DFT results

amorphous HfO<sub>2</sub> with 6.7 OH/nm², reaction SiH3(nBu) → SiH2(nBu)* + H* (with one of the surface's OH pulled off it and onto the Si in the product's settled form, so that the unit has no bond to the surface; SiH3(nBu) = butylsilane), 10 Pa gas pressure, 1.19 nm² cell; transition-state theory on optB88-vdW//r2SCAN+rVV10 (remark: r2SCAN+rVV10 missed its lab check on sticking probabilities; a product has no bond to the surface, and might desorb; one patch of a glass that a learned potential made; the product can fall back, so it assumes a further step that takes 1 s; with estimated vibrations); log10(r<sub>net</sub> / s⁻¹) per site at 150 °C, competing reactions neglected: -11.5; log10(r<sub>net</sub> / s⁻¹) per site at 250 °C, competing reactions neglected: -12.3; log10(r<sub>net</sub> / s⁻¹) per site at 350 °C, competing reactions neglected: -12.8; log10(r<sub>net</sub> / s⁻¹) per site at 450 °C, competing reactions neglected: -13.1
bare W(110) surface, H2O adsorbed on a full inhibitor layer of aniline (bound by aniline → C6H6N* + ½ H2; 2.7 per nm²), 1.48 nm² supercell; r2SCAN+rVV10 (remark: this method missed its lab check on layers' densities and losses); energy of molecular adsorption, with negative values meaning bound: -0.42 eV
bare TiN(100), reaction [C8H17S]* + Ru(tmm)(CO)3 → [C8H17S]Ru(tmm)(CO)2* + CO (Ru(tmm)(CO)3 = tricarbonyl(trimethylenemethane)ruthenium) at a full inhibitor layer of 1-octanethiol (bound by OctSH → C8H17S* + ½ H2; 5.6 per nm²), 1.78 nm² cell, gas at 10 Pa; transition-state theory on optB88-vdW//r2SCAN+rVV10 (remark: not checked against measurements; a structure isn't fully relaxed; from a constrained structure, not a true saddle; with estimated vibrations); common logarithm of the forward reaction rate coefficient (per second, from the adsorbed state) at 250 °C: -103.0
bare Cu(100) surface, reaction [C4H9S]* + Ru(EtCp)2 → EtCp* + [C4H9S]Ru(EtCp) (Ru(EtCp)2 = bis(ethylcyclopentadienyl)ruthenium) at a full inhibitor layer of butanethiol (bound by BuSH → C4H9S* + ½ H2; 5.9 per nm²), 1.01 nm² supercell; r2SCAN+rVV10 (remark: not checked against measurements; a surface atom is drawn up, over an unknown barrier; an inhibitor lifts off the surface, over an unknown barrier; from a constrained structure, not a true saddle); transition-state energy referenced to the reactants at infinite separation: 4.73 eV
amorphous SiO<sub>2</sub> with 4.1 OH/nm², reaction RuCpEt(CO)2 → Ru(C5H5)Et(CO)* + CO (RuCpEt(CO)2 = dicarbonyl(cyclopentadienyl)(ethyl)ruthenium) at a full inhibitor layer of acetic acid (bound by AcOH + OH* → C2H3O2* + H2O; 3.4 per nm²), less one molecule per cell,, 10 Pa gas pressure, 1.45 nm² cell; transition-state theory on optB88-vdW//r2SCAN+rVV10 (remark: not checked against measurements; an unconfirmed saddle; one patch of a glass that a learned potential made; the separated products may be too high; the slab has a lower form; with estimated vibrations); log10(r<sub>net</sub> / s⁻¹) per site at 150 °C, competing reactions neglected: -16.5; log10(r<sub>net</sub> / s⁻¹) per site at 250 °C, competing reactions neglected: -13.5; log10(r<sub>net</sub> / s⁻¹) per site at 350 °C, competing reactions neglected: -11.5
bare Mo(110), reaction MoO2Cl2 → MoO2Cl2* (between the inhibitors) at a full inhibitor layer of butanethiol (bound by BuSH → C4H9S* + ½ H2; 5.9 per nm²), less one molecule per cell,, 1.54 nm² cell; optB88-vdW//r2SCAN+rVV10 (remark: not checked against measurements); energy change of reaction from isolated reactants to adsorbed products: -3.17 eV
amorphous WO3 with 4.1 OH per nm² (a model of tungsten's native oxide), carrying the product of O-H* + Ru(tmm)(CO)3 → O-Ru(CO)3(tmm·H)*, reaction Ru(CO)3(tmm·H)* + H2 → Ru(CO)2(tmm·H)(H2)* + CO, 1.46 nm² supercell; ωB97M-V//r2SCAN+rVV10 (remark: not checked against measurements; one patch of a glass that a learned potential made); E(separated products) − E(separated reactants): 1.43 eV
bare Ta(110) surface, reaction SiMe3(NMe2) → C5H14NSi* + H* (by C-H scission; SiMe3(NMe2) = (dimethylamino)trimethylsilane), 1.23 nm² supercell; rev-vdW-DF2//r2SCAN+rVV10 (remark: r2SCAN+rVV10 missed its lab check on barriers); activation barrier from the adsorbed state: 0.43 eV; transition-state energy referenced to the reactants at infinite separation: -0.52 eV